Cu [Fm-3m], cleavage through a sheet of Zr on Cu sites in the (100) plane, 3.92 Zr per nm² or 1 per 4 primitive cells of the plane, neutral cell, cut between atomic planes 1.79 Å apart
functional: r2SCAN meta-GGA
traction at a rigid opening displacement of 0.25 Å: 16.6 GPa
traction at a rigid opening displacement of 0.45 Å: 21.7 GPa
traction at a rigid opening displacement of 0.61 Å: 22.7 GPa
traction at a rigid opening displacement of 0.65 Å: 22.6 GPa
traction at a rigid opening displacement of 0.9 Å: 20.7 GPa
traction at a rigid opening displacement of 1.4 Å: 13.2 GPa